First-principles data

According to r²SCAN+rVV10, a neutral vacancy on the zinc sublattice (V_Zn) (next to 1 Ti, 6 Zn and 7 Zr) in Zr₅TiZn₆ [Cmmm] (calculated in a cell of 36 atoms) has a density of states within about 0.4 eV of the Fermi level of 0.606 states/eV per atom.